Q: What does PBEsol give for Cu2 Mg1 Se2 (space group P-4m2) (under uniaxial strain of +1% in the [100] direction)?
A: The E(ε) − E(0) is 0.396 meV/atom and the σ_uniaxial (tensile > 0) is 0.678 GPa.

Task: estimate the PBEsol result for Al2 In1 N5 Sc2 (space group R-3m) (under uniaxial strain of +2% in the [0001] direction).
Answer: E(ε) − E(0) 5.468 meV/atom and σ_uniaxial (tensile > 0) 8.608 GPa